formula	symmetry	case	method	remark	result
4H-carborundum	P6_3mc, hexagonal	Ru on the Si site, 4H polytype, hexagonal (h) Si site, charge +1, 1 unpaired electron, no free-carrier scattering, averaged over directions	r²SCAN + T-matrix and Boltzmann transport	this method missed its lab check on dopants that give free carriers; the defect's scattering is probably a little low; leaves out scattering by the defect's spin or reorientation; rough, as its electronic state depends on the k-points; sensitive to a small gap between the defect's levels	number density of defects degrading the 300 K lattice thermal conductivity by 10% 1.5e+18 cm^-3; number density of defects degrading the 300 K lattice thermal conductivity by 50% 4.6e+19 cm^-3
CH3CH(CH3)OH* → CH3CH(CH3)O* + H* on Co(0001)	-	-	rev-vdW-DF2	-	transition-state O–H bond length for the bond being broken 1.26 Å; transition-state imaginary-mode wavenumber with immobile slab atoms, sign dropped 1202 1/cm; net Bader charge of the adsorbate at the transition state -0.32 e; zero-point energy contribution to the forward activation barrier -0.19 eV